Relaxed structures from a DFT study of Al(CH3)3Br adsorbed on Al-terminated D023-ZrAl3(110)

They can include metastable forms and reference structures, such as a clean host or a free molecule. Learned potentials proposed many of the starting structures, and made any amorphous part.

A slab (Al67BrC3H9Zr18), relaxed in rev-vdW-DF2 with the first 48 atoms held:
98
Lattice="12.1265 0 0 -0.2084 12.1247 0 0 0 27.5" pbc="T T F"
Al 6.063 0 6
Al 0.993 1.01 6
Al 8.05 2.021 6
Al 2.979 3.031 6
Al 10.036 4.042 6
Al 4.966 5.052 6
Al -0.104 6.062 6
Al 6.952 7.073 6
Al 1.882 8.083 6
Al 8.938 9.094 6
Al 3.869 10.104 6
Al 10.925 11.114 6
Al 3.529 0.505 7.417
Zr 10.662 1.439 7.417
Zr 5.437 2.602 7.417
Al 0.444 3.537 7.417
Al 7.502 4.546 7.417
Zr 2.508 5.481 7.417
Zr 9.41 6.644 7.417
Al 4.416 7.579 7.417
Al 11.474 8.588 7.417
Zr 6.481 9.523 7.417
Zr 1.256 10.685 7.417
Al 8.389 11.62 7.417
Al 6.063 0 8.834
Al 0.993 1.01 8.834
Al 8.05 2.021 8.834
Al 2.979 3.031 8.834
Al 10.036 4.042 8.834
Al 4.966 5.052 8.834
Al -0.104 6.062 8.834
Al 6.952 7.073 8.834
Al 1.882 8.083 8.834
Al 8.938 9.094 8.834
Al 3.869 10.104 8.834
Al 10.925 11.114 8.834
Zr 3.451 0.581 10.25
Al 10.584 1.516 10.25
Al 5.515 2.525 10.25
Zr 0.522 3.46 10.25
Zr 7.423 4.623 10.25
Al 2.43 5.558 10.25
Al 9.488 6.567 10.25
Zr 4.495 7.502 10.25
Zr 11.396 8.665 10.25
Al 6.403 9.599 10.25
Al 1.334 10.608 10.25
Zr 8.467 11.543 10.25
Al 6.06 -0.001 11.588
Al 8.048 2.018 11.58
Al 10.038 4.042 11.585
Al -0.104 6.061 11.577
Al 1.883 8.084 11.584
Al 3.868 10.105 11.588
Al 1.001 1.019 11.694
Al 2.973 3.025 11.691
Al 4.98 5.067 11.727
Al 6.94 7.059 11.722
Al 8.95 9.106 11.72
Al 10.91 11.1 11.724
Zr 10.65 1.447 13.039
Zr 5.447 2.593 13.047
Zr 2.498 5.493 13.046
Zr 9.422 6.633 13.05
Zr 1.264 10.674 13.042
Zr 6.471 9.532 13.051
Al 3.436 0.594 13.368
Al 0.525 3.45 13.368
Al 7.448 4.603 13.434
Al 4.476 7.523 13.42
Al 11.412 8.649 13.418
Al 8.448 11.559 13.421
Al 6.051 0.002 14.24
Al 8.051 2.017 14.224
Al -0.1 6.063 14.219
Al 1.883 8.088 14.232
Al 3.864 10.118 14.24
Al 10.055 4.044 14.265
Al 4.983 5.071 14.55
Al 6.944 7.063 14.538
Al 8.948 9.101 14.536
Al 10.909 11.101 14.548
Al 0.928 0.943 14.562
Al 3.035 3.101 14.551
H 10.588 3.107 16.398
Br 1.997 1.9 16.717
H 11.545 4.559 16.885
C 10.93 3.723 17.254
H 10.991 0.295 17.503
H 10.039 4.146 17.747
Al 11.971 2.502 18.432
C 11.336 0.636 18.496
H 11.892 12.05 18.848
H 10.471 0.54 19.176
H 1.477 4.201 19.51
C 0.947 3.299 19.854
H 1.698 2.599 20.25
H 0.315 3.606 20.705

A slab (Al67BrC3H9Zr18), relaxed in rev-vdW-DF2 with the first 48 atoms held:
98
Lattice="12.1265 0 0 -0.2084 12.1247 0 0 0 27.5" pbc="T T F"
Al 6.063 0 6
Al 0.993 1.01 6
Al 8.05 2.021 6
Al 2.979 3.031 6
Al 10.036 4.042 6
Al 4.966 5.052 6
Al -0.104 6.062 6
Al 6.952 7.073 6
Al 1.882 8.083 6
Al 8.938 9.094 6
Al 3.869 10.104 6
Al 10.925 11.114 6
Al 3.529 0.505 7.417
Zr 10.662 1.439 7.417
Zr 5.437 2.602 7.417
Al 0.444 3.537 7.417
Al 7.502 4.546 7.417
Zr 2.508 5.481 7.417
Zr 9.41 6.644 7.417
Al 4.416 7.579 7.417
Al 11.474 8.588 7.417
Zr 6.481 9.523 7.417
Zr 1.256 10.685 7.417
Al 8.389 11.62 7.417
Al 6.063 0 8.834
Al 0.993 1.01 8.834
Al 8.05 2.021 8.834
Al 2.979 3.031 8.834
Al 10.036 4.042 8.834
Al 4.966 5.052 8.834
Al -0.104 6.062 8.834
Al 6.952 7.073 8.834
Al 1.882 8.083 8.834
Al 8.938 9.094 8.834
Al 3.869 10.104 8.834
Al 10.925 11.114 8.834
Zr 3.451 0.581 10.25
Al 10.584 1.516 10.25
Al 5.515 2.525 10.25
Zr 0.522 3.46 10.25
Zr 7.423 4.623 10.25
Al 2.43 5.558 10.25
Al 9.488 6.567 10.25
Zr 4.495 7.502 10.25
Zr 11.396 8.665 10.25
Al 6.403 9.599 10.25
Al 1.334 10.608 10.25
Zr 8.467 11.543 10.25
Al 8.053 2.02 11.585
Al 10.035 4.038 11.587
Al 12.021 6.061 11.587
Al 1.882 8.087 11.587
Al 3.864 10.103 11.587
Al 5.853 12.123 11.587
Al 1.007 1.022 11.705
Al 2.984 3.035 11.683
Al 4.985 5.071 11.723
Al 6.935 7.055 11.721
Al 8.939 9.094 11.7
Al 10.913 11.102 11.703
Zr 10.665 1.435 13.038
Zr 5.46 2.591 13.041
Zr 2.498 5.503 13.04
Zr 9.418 6.622 13.044
Zr 6.459 9.53 13.043
Zr 1.246 10.687 13.053
Al 3.436 0.591 13.42
Al 0.531 3.447 13.417
Al 7.447 4.599 13.423
Al 4.472 7.524 13.421
Al 11.398 8.654 13.443
Al 8.46 11.548 13.41
Al 6.057 -0.001 14.237
Al 8.067 2.01 14.236
Al 10.053 4.021 14.24
Al -0.105 6.053 14.237
Al 1.872 8.096 14.238
Al 3.849 10.12 14.239
Al 3.023 3.078 14.464
Al 4.983 5.069 14.54
Al 6.935 7.055 14.538
Al 8.912 9.071 14.481
Al 0.981 1 14.623
Al 10.898 11.094 14.593
H 10.19 12.062 16.343
H 11.621 10.925 16.752
Br 1.464 1.401 17.051
C 10.676 11.394 17.085
H 10.22 2.623 17.262
H 9.964 10.629 17.424
C 10.344 2.305 18.312
Al 11.464 0.688 18.424
H 9.332 2.131 18.718
H 10.772 3.157 18.866
H 0.659 11.343 19.913
C 0.159 0.043 20.087
H 0.705 0.843 20.612
H 11.308 11.794 20.784

A slab (Al67BrC3H9Zr18), relaxed in rev-vdW-DF2 with the first 48 atoms held:
98
Lattice="12.1265 0 0 -0.2084 12.1247 0 0 0 27.5" pbc="T T F"
Al 6.063 0 6
Al 0.993 1.01 6
Al 8.05 2.021 6
Al 2.979 3.031 6
Al 10.036 4.042 6
Al 4.966 5.052 6
Al -0.104 6.062 6
Al 6.952 7.073 6
Al 1.882 8.083 6
Al 8.938 9.094 6
Al 3.869 10.104 6
Al 10.925 11.114 6
Al 3.529 0.505 7.417
Zr 10.662 1.439 7.417
Zr 5.437 2.602 7.417
Al 0.444 3.537 7.417
Al 7.502 4.546 7.417
Zr 2.508 5.481 7.417
Zr 9.41 6.644 7.417
Al 4.416 7.579 7.417
Al 11.474 8.588 7.417
Zr 6.481 9.523 7.417
Zr 1.256 10.685 7.417
Al 8.389 11.62 7.417
Al 6.063 0 8.834
Al 0.993 1.01 8.834
Al 8.05 2.021 8.834
Al 2.979 3.031 8.834
Al 10.036 4.042 8.834
Al 4.966 5.052 8.834
Al -0.104 6.062 8.834
Al 6.952 7.073 8.834
Al 1.882 8.083 8.834
Al 8.938 9.094 8.834
Al 3.869 10.104 8.834
Al 10.925 11.114 8.834
Zr 3.451 0.581 10.25
Al 10.584 1.516 10.25
Al 5.515 2.525 10.25
Zr 0.522 3.46 10.25
Zr 7.423 4.623 10.25
Al 2.43 5.558 10.25
Al 9.488 6.567 10.25
Zr 4.495 7.502 10.25
Zr 11.396 8.665 10.25
Al 6.403 9.599 10.25
Al 1.334 10.608 10.25
Zr 8.467 11.543 10.25
Al 8.046 2.023 11.573
Al 10.035 4.046 11.584
Al 12.02 6.061 11.587
Al 1.882 8.078 11.585
Al 3.866 10.101 11.571
Al 5.859 12.123 11.606
Al 1.012 1.029 11.723
Al 2.969 3.015 11.723
Al 4.977 5.061 11.717
Al 6.941 7.059 11.712
Al 8.95 9.106 11.707
Al 10.927 11.117 11.684
Zr 10.652 1.459 13.04
Zr 2.494 5.484 13.046
Zr 6.469 9.52 13.025
Zr 1.269 10.674 13.044
Zr 5.449 2.588 13.053
Zr 9.409 6.642 13.051
Al 3.483 0.553 13.442
Al 0.504 3.48 13.422
Al 7.438 4.609 13.414
Al 4.475 7.507 13.409
Al 8.453 11.538 13.382
Al 11.364 8.683 13.452
Al 8.054 2.028 14.211
Al 10.036 4.056 14.235
Al 12.014 6.079 14.237
Al 1.872 8.078 14.233
Al 3.876 10.085 14.21
Al 5.871 12.122 14.34
Al 1.009 1.025 14.544
Al 2.969 3.016 14.542
Al 4.971 5.054 14.528
Al 6.93 7.064 14.52
Al 10.953 11.169 14.476
Al 8.876 9.082 14.645
H 6.835 11.258 16.03
H 5.731 8.37 16.894
H 5.253 11.672 16.862
C 6.352 11.683 16.934
H 6.939 0.566 17.148
Br 9.272 9.588 17.056
C 5.948 8.554 17.961
Al 6.956 10.232 18.215
H 6.487 7.675 18.351
H 4.973 8.591 18.479
H 8.381 11.632 19.864
C 7.656 10.808 19.958
H 8.154 9.987 20.497
H 6.838 11.17 20.604

A slab (Al67BrC3H9Zr18), relaxed in rev-vdW-DF2 with the first 48 atoms held:
98
Lattice="12.1265 0 0 -0.2084 12.1247 0 0 0 27.5" pbc="T T F"
Al 6.063 0 6
Al 0.993 1.01 6
Al 8.05 2.021 6
Al 2.979 3.031 6
Al 10.036 4.042 6
Al 4.966 5.052 6
Al -0.104 6.062 6
Al 6.952 7.073 6
Al 1.882 8.083 6
Al 8.938 9.094 6
Al 3.869 10.104 6
Al 10.925 11.114 6
Al 3.529 0.505 7.417
Zr 10.662 1.439 7.417
Zr 5.437 2.602 7.417
Al 0.444 3.537 7.417
Al 7.502 4.546 7.417
Zr 2.508 5.481 7.417
Zr 9.41 6.644 7.417
Al 4.416 7.579 7.417
Al 11.474 8.588 7.417
Zr 6.481 9.523 7.417
Zr 1.256 10.685 7.417
Al 8.389 11.62 7.417
Al 6.063 0 8.834
Al 0.993 1.01 8.834
Al 8.05 2.021 8.834
Al 2.979 3.031 8.834
Al 10.036 4.042 8.834
Al 4.966 5.052 8.834
Al -0.104 6.062 8.834
Al 6.952 7.073 8.834
Al 1.882 8.083 8.834
Al 8.938 9.094 8.834
Al 3.869 10.104 8.834
Al 10.925 11.114 8.834
Zr 3.451 0.581 10.25
Al 10.584 1.516 10.25
Al 5.515 2.525 10.25
Zr 0.522 3.46 10.25
Zr 7.423 4.623 10.25
Al 2.43 5.558 10.25
Al 9.488 6.567 10.25
Zr 4.495 7.502 10.25
Zr 11.396 8.665 10.25
Al 6.403 9.599 10.25
Al 1.334 10.608 10.25
Zr 8.467 11.543 10.25
Al 8.048 2.019 11.587
Al 10.035 4.045 11.586
Al 12.018 6.061 11.587
Al 1.88 8.082 11.587
Al 3.872 10.104 11.587
Al 5.854 12.12 11.587
Al 1.012 1.03 11.723
Al 2.962 3.014 11.721
Al 4.966 5.052 11.699
Al 6.941 7.061 11.703
Al 8.95 9.108 11.705
Al 10.928 11.119 11.683
Zr 10.651 1.462 13.041
Zr 5.444 2.58 13.043
Zr 2.486 5.489 13.044
Zr 9.405 6.647 13.039
Zr 1.278 10.675 13.04
Zr 6.483 9.512 13.053
Al 3.473 0.559 13.421
Al 0.498 3.484 13.422
Al 7.427 4.616 13.411
Al 4.484 7.503 13.442
Al 11.383 8.673 13.417
Al 8.477 11.529 13.422
Al 8.049 2.014 14.237
Al 10.024 4.06 14.237
Al 12.001 6.08 14.24
Al 1.873 8.083 14.237
Al 3.882 10.094 14.238
Al 5.872 12.105 14.239
Al 1.01 1.029 14.54
Al 2.962 3.014 14.538
Al 4.942 5.025 14.479
Al 10.971 11.159 14.463
Al 6.931 7.046 14.594
Al 8.93 9.081 14.624
H 7.911 6.38 16.348
H 6.726 7.777 16.743
C 7.211 6.841 17.076
Br 9.316 9.563 17.056
H 10.559 6.191 17.343
H 6.462 6.107 17.399
C 10.22 6.341 18.383
Al 8.594 7.45 18.442
H 10.046 5.339 18.813
H 11.057 6.79 18.941
H 7.07 8.981 19.875
C 7.898 8.284 20.078
H 8.679 8.845 20.616
H 7.516 7.518 20.775

A slab (Al67BrC3H9Zr18), relaxed in rev-vdW-DF2 with the first 48 atoms held:
98
Lattice="12.1265 0 0 -0.2084 12.1247 0 0 0 27.5" pbc="T T F"
Al 6.063 0 6
Al 0.993 1.01 6
Al 8.05 2.021 6
Al 2.979 3.031 6
Al 10.036 4.042 6
Al 4.966 5.052 6
Al -0.104 6.062 6
Al 6.952 7.073 6
Al 1.882 8.083 6
Al 8.938 9.094 6
Al 3.869 10.104 6
Al 10.925 11.114 6
Al 3.529 0.505 7.417
Zr 10.662 1.439 7.417
Zr 5.437 2.602 7.417
Al 0.444 3.537 7.417
Al 7.502 4.546 7.417
Zr 2.508 5.481 7.417
Zr 9.41 6.644 7.417
Al 4.416 7.579 7.417
Al 11.474 8.588 7.417
Zr 6.481 9.523 7.417
Zr 1.256 10.685 7.417
Al 8.389 11.62 7.417
Al 6.063 0 8.834
Al 0.993 1.01 8.834
Al 8.05 2.021 8.834
Al 2.979 3.031 8.834
Al 10.036 4.042 8.834
Al 4.966 5.052 8.834
Al -0.104 6.062 8.834
Al 6.952 7.073 8.834
Al 1.882 8.083 8.834
Al 8.938 9.094 8.834
Al 3.869 10.104 8.834
Al 10.925 11.114 8.834
Zr 3.451 0.581 10.25
Al 10.584 1.516 10.25
Al 5.515 2.525 10.25
Zr 0.522 3.46 10.25
Zr 7.423 4.623 10.25
Al 2.43 5.558 10.25
Al 9.488 6.567 10.25
Zr 4.495 7.502 10.25
Zr 11.396 8.665 10.25
Al 6.403 9.599 10.25
Al 1.334 10.608 10.25
Zr 8.467 11.543 10.25
Al 6.063 0.004 11.587
Al 8.044 2.02 11.587
Al 10.034 4.04 11.587
Al -0.101 6.061 11.586
Al 1.881 8.079 11.588
Al 3.867 10.102 11.587
Al 0.993 1.01 11.699
Al 2.968 3.019 11.702
Al 4.979 5.064 11.705
Al 6.956 7.076 11.683
Al 8.958 9.112 11.723
Al 10.908 11.097 11.721
Zr 10.639 1.446 13.043
Zr 2.512 5.475 13.04
Zr 9.432 6.633 13.041
Zr 6.471 9.544 13.04
Zr 1.264 10.663 13.043
Zr 5.426 2.605 13.053
Al 3.452 0.571 13.44
Al 0.515 3.463 13.412
Al 7.409 4.632 13.421
Al 4.504 7.488 13.417
Al 11.42 8.64 13.422
Al 8.444 11.565 13.421
Al 6.053 0.013 14.238
Al 8.029 2.037 14.239
Al 10.029 4.041 14.236
Al -0.086 6.051 14.238
Al 1.9 8.062 14.241
Al 3.868 10.095 14.236
Al 0.966 0.985 14.477
Al 6.995 7.118 14.464
Al 8.956 9.11 14.54
Al 10.907 11.096 14.537
Al 2.953 3.008 14.595
Al 4.954 5.043 14.625
H 2.306 3.978 16.362
H 3.71 2.787 16.722
C 2.767 3.253 17.064
Br 5.418 5.439 17.06
H 2.037 2.493 17.369
H 2.014 6.56 17.51
Al 3.373 4.591 18.476
C 2.214 6.181 18.528
H 1.235 5.956 18.986
H 2.656 7.008 19.105
H 5.001 3.053 19.777
C 4.277 3.837 20.048
H 4.822 4.607 20.617
H 3.548 3.383 20.739
